DFT results

Task: estimate the DFT-r2SCAN result for an O atom (bonded to 2 In and 2 Zn; 3.11 Å from the defect) at an O vacancy holding two H (charge 0; as two H on metals; the missing O was bonded to 3 In and 1 Zn; nearest metals Zn at 1.9 Å, In at 2.2 Å, In at 2.2 Å, In at 2.3 Å and Zn at 3.0 Å) in am-InGaZnO4 (remark: not checked against measurements; a learned potential made the glass; with the core hole its sign may differ).
Answer: initial-state oxygen 1s core-electron binding energy minus its mean value in the film without defects 0.47 eV and ΔEB(O 1s, initial state) with respect to the same site in the defect-free cell 0.02 eV

Task: estimate the r²SCAN+rVV10 result for the band of the bend of OH bonded to Si (mixed with the Si-O stretch of OH bonded to Si; the higher in wavenumber of 2 such; 4 modes per cell) at the reacting site after the step Hf-O-H* + HfCl4 → Hf-O-HfCl3* + HCl (earlier: HfCl4 binds at O-H and loses Cl as HCl, then H2O replaces the grafted group's Cl with OH, releasing HCl (three times)) on α-cristobalite SiO2(101) with 4.9 single silanols per nm² (1.6 nm² cell) (remark: the product may have lower forms).
Answer: assigned motion's contribution to the vibrational band 67 %